Simulation summary

Task: estimate the harmonic transition-state theory on rev-vdW-DF2 result for the reaction Mo((CH3)3CN)2(N(CH3)2)2* → Mo((CH3)3CN)2(N(CH3)2)* + N(CH3)2* on Mo(321) precovered with 5.4 CH3 per nm² (surface cell area 1.67 nm²) (remark: this method missed its lab check on clean surfaces' barriers; the layer rearranges into a higher form than its reference, and a lower one may exist; an adsorbed state may be short-lived; the barrier may be far too high, as the path may not begin at the reactant's lowest pose; the saddle has no imaginary mode on a rigid slab; the search may have missed a lower arrangement of the layer; may be too fast, as any rise to the separated fragments isn't counted).
Answer: log10 of the forward rate constant in s⁻¹ at 200 °C 4.1, log10 of the forward rate constant in s⁻¹ at 300 °C 5.6 and log10 of the forward rate constant in s⁻¹ at 400 °C 6.6

Q: What does harmonic transition-state theory on rev-vdW-DF2 give for chd* → cyclo[CH2CHCHCHCHCH]* + H* on Ru(0001) at an Cl precoverage of 5.9 nm⁻² (1.02 nm² cell, chd: 1,3-cyclohexadiene) (remark: this method missed its lab check on clean surfaces' barriers)?
A: The log10 of the forward rate constant in s⁻¹ at 200 °C is 12.2, the log10 of the forward rate constant in s⁻¹ at 300 °C is 12.3, the log10 of the forward rate constant in s⁻¹ at 400 °C is 12.5 and the log10 of the backward rate constant in site⁻¹ s⁻¹ at 300 °C and unit coverages is 8.2.

Task: estimate the harmonic transition-state theory on r2SCAN+rVV10//rev-vdW-DF2 result for the reaction Rh(acac)(cod)* → Rh(CH3C(O)CHC(CH2)O)(cod)* + H* on Rh(211) precovered with 5.6 CH3 per nm² (1.78 nm² cell, acac: acetylacetonate, cod: 1,5-cyclooctadiene) (remark: the same calculation in rev-vdW-DF2 missed its lab check on clean surfaces' barriers; the slab's lower magnetic state isn't used; may be too fast, as any rise to the separated fragments isn't counted).
Answer: log10 of the forward rate constant in s⁻¹ at 200 °C 2.8, log10 of the forward rate constant in s⁻¹ at 300 °C 4.4, log10 of the forward rate constant in s⁻¹ at 400 °C 5.6 and base-10 logarithm of the reaction probability per incident gas molecule at 300 °C, if not blocked by the layer -1.0

Task: estimate the harmonic transition-state theory on RPBE//rev-vdW-DF2 result for the elementary step Al(dmap)(CH3)* → Al(CH3)* + dmap* on Ni2Al3(10-11) (Al termination) (dmap: 1-dimethylamino-2-propoxide) (remark: DFT didn't follow the whole path).
Answer: log10 of the forward rate constant in s⁻¹ at 200 °C 2.1, log10 of the forward rate constant in s⁻¹ at 300 °C 3.9, log10 of the forward rate constant in s⁻¹ at 400 °C 5.2 and log10 of the backward rate constant in site⁻¹ s⁻¹ at 300 °C and unit coverages 1.0

Task: estimate the harmonic transition-state theory on rev-vdW-DF2 result for the reaction Si3H8* → SiH3SiH2* + SiH3* on Si-terminated NbSi2(10-12) precovered with 3.9 N(CH3)2 per nm² (1.53 nm² cell) (remark: this method missed its lab check on clean surfaces' barriers; an adsorbed state may be short-lived; it may split as it lands; the surface itself rearranges; the layer rearranges into a higher form than its reference, and a lower one may exist; only an estimate, as no saddle converged).
Answer: log10 of the forward rate constant in s⁻¹ at 200 °C 2.7, log10 of the forward rate constant in s⁻¹ at 300 °C 3.7 and log10 of the forward rate constant in s⁻¹ at 400 °C 4.4

Task: estimate the harmonic transition-state theory on RPBE//rev-vdW-DF2 result for the reaction Ti(CH3)2Cp2* → Ti(CH3)2(Cp)* + (Cp)* on Si-terminated C54-TiSi2(111) precovered with 8.8 Si per nm² (surface cell area 1.82 nm²) (remark: a pose with a barely broken bond is lower; an adsorbed state may be short-lived; the search may have missed a lower arrangement of the layer; may be too fast, as any rise to the separated fragments isn't counted; the reactant is unbound in this method, so this means little).
Answer: log10 of the forward rate constant in s⁻¹ at 200 °C -3.1, log10 of the forward rate constant in s⁻¹ at 300 °C -0.4 and log10 of the forward rate constant in s⁻¹ at 400 °C 1.5

Q: What does harmonic transition-state theory on r2SCAN+rVV10//rev-vdW-DF2 give for the reaction CHCHCHCHCHO* + O* → CHCHCHCHCO* + OH* on Pt(111) (remark: the same calculation in rev-vdW-DF2 missed its lab check on barriers)?
A: The 200 °C forward rate constant per site at unit coverages, log10(k/s⁻¹) is -0.4, the 300 °C forward rate constant per site at unit coverages, log10(k/s⁻¹) is 2.0, the 400 °C forward rate constant per site at unit coverages, log10(k/s⁻¹) is 3.6 and the log10 of the backward rate constant in site⁻¹ s⁻¹ at 300 °C and unit coverages is -2.2.

Task: estimate the harmonic transition-state theory on optB88-vdW//rev-vdW-DF2 result for the elementary step cyclo[C(CH3)(SiH2)CHCHCHCH]* → cyclo[C(CH3)(SiH)CHCHCHCH]* + H* on Si-terminated HfSi (210), axes b < c < a (remark: the same calculation in rev-vdW-DF2 missed its lab check on barriers).
Answer: log10 of the forward rate constant in s⁻¹ at 200 °C 10.6, log10 of the forward rate constant in s⁻¹ at 300 °C 11.3, log10 of the forward rate constant in s⁻¹ at 400 °C 11.8 and log10 of the backward rate constant in site⁻¹ s⁻¹ at 300 °C and unit coverages 10.1

Task: estimate the harmonic transition-state theory on r2SCAN+rVV10//rev-vdW-DF2 result for the elementary step CCHCHCHCC* + * → CCCHCHCC* + H* on Ir(100) (remark: the same calculation in rev-vdW-DF2 missed its lab check on barriers).
Answer: log10 of the forward rate constant in s⁻¹ at 200 °C 9.7, log10 of the forward rate constant in s⁻¹ at 300 °C 10.3, log10 of the forward rate constant in s⁻¹ at 400 °C 10.7 and log10 of the backward rate constant in site⁻¹ s⁻¹ at 300 °C and unit coverages 5.0

Task: estimate the harmonic transition-state theory on RPBE//rev-vdW-DF2 result for the elementary step Al(CH3O)I2* → AlI2* + CH3O* on the Al-terminated D0₂₃-ZrAl3(110) slab.
Answer: log10 of the forward rate constant in s⁻¹ at 200 °C 6.0, log10 of the forward rate constant in s⁻¹ at 300 °C 7.2, log10 of the forward rate constant in s⁻¹ at 400 °C 8.1, log10 of the backward rate constant in site⁻¹ s⁻¹ at 300 °C and unit coverages 8.3 and common logarithm of the reaction probability per molecule striking the surface from the gas at 300 °C 0.0

Task: estimate the harmonic transition-state theory on r2SCAN+rVV10//rev-vdW-DF2 result for the reaction SiH3CH3* → SiH2CH3* + H* on Si-terminated tetragonal MoSi2(112) precovered with 3.6 (Cp) per nm² (surface cell area 1.65 nm²) (remark: the same calculation in rev-vdW-DF2 missed its lab check on clean surfaces' barriers; the layer rearranges into a higher form than its reference, and a lower one may exist; the search may have missed a lower arrangement of the layer).
Answer: log10 of the forward rate constant in s⁻¹ at 200 °C 0.6, log10 of the forward rate constant in s⁻¹ at 300 °C 2.5, log10 of the forward rate constant in s⁻¹ at 400 °C 3.8, log10 of the backward rate constant in site⁻¹ s⁻¹ at 300 °C and unit coverages 1.9 and base-10 logarithm of the reaction probability per incident gas molecule at 300 °C, if not blocked by the layer -10.3

Q: What does harmonic transition-state theory on r2SCAN+rVV10//rev-vdW-DF2 give for the surface reaction Al(acac)(CH3)2(ads) → Al(CH3)2(ads) + acac(ads) on RuAl(110) with Al/Ru termination (acac: acetylacetonate) (remark: the same calculation in rev-vdW-DF2 missed its lab check on barriers; the slab's lower magnetic state isn't used)?
A: The log10 of the forward rate constant in s⁻¹ at 200 °C is -0.4, the log10 of the forward rate constant in s⁻¹ at 300 °C is 2.0, the log10 of the forward rate constant in s⁻¹ at 400 °C is 3.7, the log10 of the backward rate constant in site⁻¹ s⁻¹ at 300 °C and unit coverages is 6.2 and the common logarithm of the reaction probability per molecule striking the surface from the gas at 300 °C is 0.0.

Task: estimate the harmonic transition-state theory on rev-vdW-DF2 result for the surface reaction CHNH(a) → CH(a) + NH(a) on (Sc,Si)-terminated ScSi(010) in the c < a < b axis convention (remark: this method missed its lab check on barriers).
Answer: log10 of the forward rate constant in s⁻¹ at 200 °C 1.2, log10 of the forward rate constant in s⁻¹ at 300 °C 3.4, log10 of the forward rate constant in s⁻¹ at 400 °C 4.9 and log10 of the backward rate constant in site⁻¹ s⁻¹ at 300 °C and unit coverages 1.7

Task: estimate the harmonic transition-state theory on r2SCAN+rVV10//rev-vdW-DF2 result for the reaction NiO(tmeda)* → Ni(tmeda)* + O* on Ni(111) (tmeda: tetramethylethylenediamine) (remark: the same calculation in rev-vdW-DF2 missed its lab check on barriers; the saddle has no imaginary mode on a rigid slab).
Answer: log10 of the forward rate constant in s⁻¹ at 200 °C 12.7, log10 of the forward rate constant in s⁻¹ at 300 °C 12.9, log10 of the forward rate constant in s⁻¹ at 400 °C 13.1 and log10 of the backward rate constant in site⁻¹ s⁻¹ at 300 °C and unit coverages 13.1

Q: What does harmonic transition-state theory on optB88-vdW//rev-vdW-DF2 give for the reaction SiBr* + H* → HBr* + Si* on Si-terminated ZrSi2(021) (axes c < a < b) (remark: the same calculation in rev-vdW-DF2 missed its lab check on barriers; only an estimate, as no saddle converged)?
A: The 200 °C forward rate constant per site at unit coverages, log10(k/s⁻¹) is -5.3, the 300 °C forward rate constant per site at unit coverages, log10(k/s⁻¹) is -2.1, the 400 °C forward rate constant per site at unit coverages, log10(k/s⁻¹) is 0.1 and the log10 of the backward rate constant in site⁻¹ s⁻¹ at 300 °C and unit coverages is 10.4.

Q: What does harmonic transition-state theory on RPBE//rev-vdW-DF2 give for the reaction AlH3(N(CH3)3)* → AlH2(N(CH3)3)* + H* on Al/Ni-terminated NiAl(110) precovered with 2.4 dmap per nm² (1.64 nm² cell, dmap: 1-dimethylamino-2-propoxide) (remark: the layer has a lower arrangement that the search missed; may be too fast, as any rise to the separated fragments isn't counted)?
A: The log10 of the forward rate constant in s⁻¹ at 200 °C is 12.8, the log10 of the forward rate constant in s⁻¹ at 300 °C is 12.9 and the log10 of the forward rate constant in s⁻¹ at 400 °C is 12.9.

Q: What does harmonic transition-state theory on r2SCAN+rVV10//rev-vdW-DF2 give for the surface reaction Hf(NH2)F4* + H* ⟶ Hf(NH2)F3* + HF* on the Hf/N-terminated HfN(100) slab (remark: the same calculation in rev-vdW-DF2 missed its lab check on barriers; a much lower path may exist; the path's real top is probably higher; probably too high; only an estimate, as no saddle converged; a reactant or product has no intact minimum)?
A: The 200 °C forward rate constant per site at unit coverages, log10(k/s⁻¹) is -36.1, the 300 °C forward rate constant per site at unit coverages, log10(k/s⁻¹) is -27.4 and the 400 °C forward rate constant per site at unit coverages, log10(k/s⁻¹) is -21.3.

Task: estimate the harmonic transition-state theory on optB88-vdW//rev-vdW-DF2 result for the reaction SiI* + H* → HI* + Si* on Si/Ti-terminated Ti5Si3(0001) (remark: the same calculation in rev-vdW-DF2 missed its lab check on barriers; the program warned about an electronic state; a much lower path may exist; the path's real top is probably higher; only an estimate, as no saddle converged).
Answer: 200 °C forward rate constant per site at unit coverages, log10(k/s⁻¹) -13.3, 300 °C forward rate constant per site at unit coverages, log10(k/s⁻¹) -8.5, 400 °C forward rate constant per site at unit coverages, log10(k/s⁻¹) -5.1 and log10 of the backward rate constant in site⁻¹ s⁻¹ at 300 °C and unit coverages 9.2

Q: What does harmonic transition-state theory on RPBE//rev-vdW-DF2 give for the reaction Co(iPr-dad)2* → Co(iPr-dad)* + iPr-dad* on Si-terminated CoSi2(111) precovered with 2.0 N(CH3)2 per nm² (1.49 nm² cell, iPr-dad: 1,4-diisopropyl-1,4-diazabutadiene) (remark: the barrier may be too high, as the path starts above the reactants' lowest state; DFT didn't follow the whole path; may be too fast, as any rise to the separated fragments isn't counted; the reactant is unbound in this method, so this means little)?
A: The log10 of the forward rate constant in s⁻¹ at 200 °C is -28.7, the log10 of the forward rate constant in s⁻¹ at 300 °C is -22.1 and the log10 of the forward rate constant in s⁻¹ at 400 °C is -17.4.

Task: estimate the harmonic transition-state theory on r2SCAN+rVV10//rev-vdW-DF2 result for the surface reaction Mo(N(CH3)2)4(NH2)* → Mo(N(CH3)2)4* + NH2* on β-Mo2N(001) with mixed Mo/N termination (remark: the same calculation in rev-vdW-DF2 missed its lab check on barriers; may include the slab's own magnetism).
Answer: log10 of the forward rate constant in s⁻¹ at 200 °C 3.1, log10 of the forward rate constant in s⁻¹ at 300 °C 5.0, log10 of the forward rate constant in s⁻¹ at 400 °C 6.3 and log10 of the backward rate constant in site⁻¹ s⁻¹ at 300 °C and unit coverages 5.9

Task: estimate the harmonic transition-state theory on rev-vdW-DF2 result for the reaction Al(CH3)Cl2* → Al(CH3)Cl* + Cl* on Al/Cu-terminated θ-CuAl2(101) (remark: this method missed its lab check on barriers).
Answer: log10 of the forward rate constant in s⁻¹ at 200 °C 12.4, log10 of the forward rate constant in s⁻¹ at 300 °C 12.5, log10 of the forward rate constant in s⁻¹ at 400 °C 12.6, log10 of the backward rate constant in site⁻¹ s⁻¹ at 300 °C and unit coverages 12.4 and common logarithm of the reaction probability per molecule striking the surface from the gas at 300 °C 0.0

Q: What does harmonic transition-state theory on optB88-vdW//rev-vdW-DF2 give for the reaction IrCl(CO)3* → IrCl(CO)2* + CO* on Si-terminated IrSi(011) (axes b < a < c) precovered with 7.6 Cl per nm² (surface cell area 1.57 nm²) (remark: the same calculation in rev-vdW-DF2 missed its lab check on clean surfaces' barriers; a bond is so stretched that an adsorbate may be little more than its pieces; the layer rearranges into a higher form than its reference, and a lower one may exist; an adsorbed state may be short-lived; it may split as it lands; may be too fast, as any rise to the separated fragments isn't counted)?
A: The log10 of the forward rate constant in s⁻¹ at 200 °C is 6.9, the log10 of the forward rate constant in s⁻¹ at 300 °C is 7.8 and the log10 of the forward rate constant in s⁻¹ at 400 °C is 8.5.

Q: What does harmonic transition-state theory on r2SCAN+rVV10//rev-vdW-DF2 give for the reaction Ta(NH2)Cp2* → TaCp2(NH)* + H* on N-terminated ε-TaN(10-11) (remark: the same calculation in rev-vdW-DF2 missed its lab check on barriers)?
A: The log10 of the forward rate constant in s⁻¹ at 200 °C is 2.0, the log10 of the forward rate constant in s⁻¹ at 300 °C is 4.1, the log10 of the forward rate constant in s⁻¹ at 400 °C is 5.5 and the log10 of the backward rate constant in site⁻¹ s⁻¹ at 300 °C and unit coverages is -9.4.

Q: What does harmonic transition-state theory on r2SCAN+rVV10//rev-vdW-DF2 give for cleavage of chlorine from surface-bound MoCl2, with MoCl and Cl both staying adsorbed, on Mo5Si3(110) terminated by silicon (remark: the same calculation in rev-vdW-DF2 missed its lab check on barriers; the barrier may be too low, as DFT didn't follow the whole path)?
A: The log10 of the forward rate constant in s⁻¹ at 200 °C is -1.1, the log10 of the forward rate constant in s⁻¹ at 300 °C is 1.5, the log10 of the forward rate constant in s⁻¹ at 400 °C is 3.3 and the log10 of the backward rate constant in site⁻¹ s⁻¹ at 300 °C and unit coverages is 3.3.

Q: What does harmonic transition-state theory on r2SCAN+rVV10//rev-vdW-DF2 give for the reaction SiH2C(CH3)(NCH3)2* → Me-amd* + SiH2* on Ni/Si-terminated NiSi(010) (axes b < a < c) (Me-amd: N,N'-dimethylacetamidinate) (remark: the same calculation in rev-vdW-DF2 missed its lab check on barriers)?
A: The log10 of the forward rate constant in s⁻¹ at 200 °C is 9.2, the log10 of the forward rate constant in s⁻¹ at 300 °C is 9.9, the log10 of the forward rate constant in s⁻¹ at 400 °C is 10.4 and the log10 of the backward rate constant in site⁻¹ s⁻¹ at 300 °C and unit coverages is -0.2.

Q: What does harmonic transition-state theory on RPBE//rev-vdW-DF2 give for the step CH3NH* → CH3* + NH* on the (001) surface of η2-CuAl (b < c < a) with Al/Cu termination?
A: The log10 of the forward rate constant in s⁻¹ at 200 °C is -8.7, the log10 of the forward rate constant in s⁻¹ at 300 °C is -4.7, the log10 of the forward rate constant in s⁻¹ at 400 °C is -1.8 and the log10 of the backward rate constant in site⁻¹ s⁻¹ at 300 °C and unit coverages is -7.6.

Q: What does harmonic transition-state theory on rev-vdW-DF2 give for the reaction TiBr4* → TiBr3* + Br* on Al-terminated Al3Ti(110) precovered with 7.1 CH3 per nm² (1.4 nm² cell) (remark: this method missed its lab check on clean surfaces' barriers; an adsorbed state may be short-lived; the layer has a lower arrangement that the search missed; the search may have missed a lower arrangement of the layer; the layer is metastable; getting through the layer probably has a higher barrier; may be too fast, as any rise to the separated fragments isn't counted)?
A: The log10 of the forward rate constant in s⁻¹ at 200 °C is -0.7, the log10 of the forward rate constant in s⁻¹ at 300 °C is 1.4 and the log10 of the forward rate constant in s⁻¹ at 400 °C is 2.9.